Calculated properties

Within Boltzmann equation in r2SCAN+U, with Ba's mass set to 300, BaLu2MnO5 (space group Pnma) (temperature: 300, mass of: Ba, mass: 300.0) is found to have a mean width of the phonons, as a share of their frequency, at 300 K by the Boltzmann equation in r2SCAN+U, with one element's mass changed of 2.93 %, a share of the lattice thermal conductivity that is tunnelling between modes at 300 K by the Boltzmann equation in r2SCAN+U, with one element's mass changed of 16.84 %, a share of the heat-carrying phonons' scattering that is by four-phonon collisions at 300 K by the Boltzmann equation in r2SCAN+U, with one element's mass changed of 6.6 % and a free path beyond which half of the heat is carried at 300 K by the Boltzmann equation in r2SCAN+U, with one element's mass changed of 35.3 nm.

V$_2$SiO$_4$ (space group No. 227) (temperature: 300, mass of: Si, mass: 72.6) was studied in Boltzmann equation in r2SCAN+U, with Si's mass set to 72.6, where its mean width of the phonons, as a share of their frequency, at 300 K by the Boltzmann equation in r2SCAN+U, with one element's mass changed equals 0.68 %, its share of the lattice thermal conductivity that is tunnelling between modes at 300 K by the Boltzmann equation in r2SCAN+U, with one element's mass changed equals 1.95 %, its share of the heat-carrying phonons' scattering that is by four-phonon collisions at 300 K by the Boltzmann equation in r2SCAN+U, with one element's mass changed equals 6.9 % and its free path beyond which half of the heat is carried at 300 K by the Boltzmann equation in r2SCAN+U, with one element's mass changed equals 87.9 nm.

BiMn2O5 (space group Pbam) (temperature: 300, mass of: Bi, mass: 114.8) was studied in Boltzmann equation in r2SCAN+U, with Bi's mass set to 114.8, where its mean width of the phonons, as a share of their frequency, at 300 K by the Boltzmann equation in r2SCAN+U, with one element's mass changed equals 1.48 %, its share of the lattice thermal conductivity that is tunnelling between modes at 300 K by the Boltzmann equation in r2SCAN+U, with one element's mass changed equals 8.84 %, its share of the heat-carrying phonons' scattering that is by four-phonon collisions at 300 K by the Boltzmann equation in r2SCAN+U, with one element's mass changed equals 5.0 % and its free path beyond which half of the heat is carried at 300 K by the Boltzmann equation in r2SCAN+U, with one element's mass changed equals 42.5 nm.